Calculated properties

Formula, Space group, Case, Functional, Remark, Substitutional energy [eV]
trigonal La2Y2Lu2O9, P-3m1, "substitutional zirconium on the yttrium site, substitution level 1/6", PET-OMat-S (machine-learned potential), -, 0.44
tetragonal CsMg2Zn2As3, P-4m2, "substitutional barium on the cesium site, substitution level 1/4", HSE06, doubtful: it includes the strain energy of another functional's geometry, -0.13
tetragonal ordered Sn0.2Ge0.8, I4_1/a, "substitutional indium on the tin site, substitution level 1/6", HSE06, -, 0.52
monoclinic NiCu8Al3, C2, "substitutional gold on the copper site (site 5 of 5), substitution level 1/32", BEEF-vdW, doubtful: it includes the strain energy of another functional's geometry, 0.05
tetragonal Ru2Al3, I4/mmm, "substitutional arsenic on the aluminum site (next to 9 Al and 5 Ru), substitution level 1/27", HSE06, -, 0.32
tau-manganese aluminum, P4/mmm, "substitutional iron on the manganese site, substitution level 1/16", PET-OMat-S (machine-learned potential), -, 0.03
LuScS2Br2, -, "substitutional iodine on the bromine site (next to 2 Lu) in a sheet, substitution level 1/12", r2SCAN+D3(BJ), doubtful: it includes the strain energy of another functional's geometry, 0.61
orthorhombic BaSc2ZrO6, Pmn2_1, "substitutional yttrium on the barium site, substitution level 1/4", r2SCAN+rVV10, doubtful: it includes the strain energy of another functional's geometry, 0.17
tetragonal zirconium monosulfide (ZrS), P4/nmm, "substitutional palladium on the zirconium site, substitution level 1/16", PBEsol, -, 1.52
monoclinic ordered Sn0.125Ge0.5625Si0.3125, Cm, "substitutional gallium on the germanium site (site 2 of 9), substitution level 1/27", r2SCAN, -, 0.03
tetragonal Mg2Sc3Cu, P4/mmm, "substitutional lithium on the magnesium site, substitution level 1/8", r2SCAN, -, 0.55
trigonal ordered Cd0.25Zn0.75S0.75Se0.25, P3m1, "substitutional magnesium on the cadmium site (next to 4 S), substitution level 1/8", SevenNet-l3i5 (machine-learned potential), -, -1.63
geikielite (MgTiO3), R-3, "H substituting for O, 1 in 24", PBEsol, -, 5.05
orthorhombic BCTSe (BaCu2SnSe4), Ama2, "substitutional vanadium on the tin site, substitution level 1/4", MACE-MPA-0 (machine-learned potential), -, -0.40
Sr2RuGa6, P-3, "Hg substituting for Ga, 1 in 18", PET-OMat-S (machine-learned potential), -, 0.33
tetragonal CrMnPd6, P4/mmm, "substitutional antimony on the chromium site, substitution level 1/4", AM05, doubtful: it includes the strain energy of another functional's geometry, -1.77
tetragonal Ru2NiCu, P4/mmm, "substitutional iron on the copper site, substitution level 1/9", MS-B86bl, doubtful: it includes the strain energy of another functional's geometry, -0.59
wolframite-type gallium orthotantalate, -, "substitutional strontium on the tantalum site, substitution level 1/4", HSE06, doubtful: it includes the strain energy of another functional's geometry, 7.90
cubic spinel zinc gallium oxide, -, "substitutional niobium on the zinc site, substitution level 1/4", PBEsol, -, 2.51
Ta5As2P3, P-6m2, "Ge substituting for As, 1 in 6", HSE06, -, 1.44
orthorhombic germanium(IV) sulfide (GeS2), Fdd2, "substitutional tungsten on the germanium site (site 2 of 2), substitution level 1/12", r2SCAN, -, 0.82
ZrCu2Ga, Fm-3m, "Hg substituting for Ga, 1 in 8", PET-OMAD-S (machine-learned potential), -, 0.46
trigonal Co2AlSi2, P-3m1, "substitutional gallium on the cobalt site, substitution level 1/12", TM, doubtful: it includes the strain energy of another functional's geometry, 2.35
orthorhombic RbFe2Te3, C222_1, "substitutional rhodium on the iron site, substitution level 1/8", HSE06, doubtful: it includes the strain energy of another functional's geometry, 0.22